First-principles data

Crystal & Symmetry & Case & Method & Remark & Energy to give off solid In [eV per In atom] \\
\hline
InLa₄I₅ & C2/m, #12 & species: In, start: crystal & optB86b-vdW & the crystal is unstable & 0.44 \\